First-principles data

With DFT-r2SCAN, we obtain for Y6AsP2S3 (C2/m, no. 12) a 400–700 nm absorption cross section per volume of a sphere in water in the small-particle limit of 8.5 μm²/μm³ and a 700–1350 nm absorption cross section per volume of a sphere in water in the small-particle limit of 32 μm²/μm³.
Calculations on TbTmAg2O4 (P-3m1, no. 164) with DFT-r2SCAN yield an electron effective mass in the ab plane of 0.87 m_0 and a c-axis electron effective mass of 0.37 m_0.